GGA-PBE run on Lu2MoN2O2 (space group P-6m2), at 2.5 GPa finished: N(E) within ~0.2 eV of EF = 0.229 states/eV per atom, highest spin moment of any atom = 0.718 Bohr magnetons
GGA-PBEsol run on In₂BaSiGe (space group I4mm, #107) (remark: doubtful) finished: N(E) within ~0.2 eV of EF = 0.385 states/eV per atom
GGA-PBEsol run on WGeSi (space group I4mm, #107), biaxially strained by +0.75% in the (001) plane finished: N(E) within ~0.2 eV of EF = 0.142 states/eV per atom, energy relative to the unstrained structure = 2.382 meV per atom, average in-plane stress (σxx + σyy)/2 (tensile > 0) = 3.510 GPa, mean Fermi velocity ⟨vF⟩ = 4.677 10⁵ m/s
LDA run on Cu₂NiCo (space group P4mm, #99) finished: N(E) within ~0.2 eV of EF = 0.749 states/eV per atom, mean Fermi velocity ⟨vF⟩ = 3.321 10⁵ m/s, spin polarization ratio near the Fermi energy = -46.80 %, highest spin moment of any atom = 1.419 Bohr magnetons
GGA-PBE run on K2PbHfO4 (space group P-3m1) finished: N(E) within ~0.2 eV of EF = 0.725 states/eV per atom
GGA-PBEsol run on ZnNb₃ (space group Pmm2, #25) finished: N(E) within ~0.2 eV of EF = 0.980 states/eV per atom
GGA-PBEsol run on GaAuTe₂ (space group P4/nmm, #129) (remark: doubtful) finished: N(E) within ~0.2 eV of EF = 0.372 states/eV per atom
GGA-PBEsol run on Ta₂Ti (space group P3̄m1, #164) finished: N(E) within ~0.2 eV of EF = 1.591 states/eV per atom
GGA-PBEsol run on Pb2RuTaO6 (space group Fm-3m), at 4 GPa finished: N(E) within ~0.2 eV of EF = 0.336 states/eV per atom, spin polarization ratio near the Fermi energy = -53.40 %, highest spin moment of any atom = 0.701 Bohr magnetons
GGA-PBE run on GaTa₂Sc₂As (space group F222, #22) (remark: doubtful) finished: N(E) within ~0.2 eV of EF = 0.379 states/eV per atom
LDA run on Ba₂FeNbO₆ (barium iron niobate) (space group P4/mmm, #123), P = 7.5 GPa finished: N(E) within ~0.2 eV of EF = 0.272 states/eV per atom, spin polarization ratio near the Fermi energy = -36.10 %, highest spin moment of any atom = 3.120 Bohr magnetons
r²SCAN+D3(BJ) run on ZnSnO₂ (space group C2/m, #12) finished: N(E) within ~0.2 eV of EF = 0.115 states/eV per atom
r²SCAN+D3(BJ) run on Ag₂Na₃ (space group P4/mmm, #123), sheared by +4.5% between the [100] and [001] axes finished: N(E) within ~0.2 eV of EF = 0.264 states/eV per atom
r²SCAN run on NiPtV (space group Imm2, #44) finished: N(E) within ~0.2 eV of EF = 0.792 states/eV per atom, mean Fermi velocity ⟨vF⟩ = 3.665 10⁵ m/s
GGA-PBEsol run on Mo (molybdenum), P = 1.5 GPa finished: N(E) within ~0.2 eV of EF = 0.616 states/eV per atom, mean Fermi velocity ⟨vF⟩ = 8.051 10⁵ m/s
LDA (VWN) run on FePt₃ (space group Pm3̄m, #221), at the lattice parameters of Ni₃Fe finished: N(E) within ~0.2 eV of EF = 1.263 states/eV per atom, mean Fermi velocity ⟨vF⟩ = 3.662 10⁵ m/s, spin polarization ratio near the Fermi energy = -7.95 %, highest spin moment of any atom = 2.072 Bohr magnetons; vs experimental value: unstrained FePt3 (phase not stated): ordered moment = 3.3 μB (for Fe)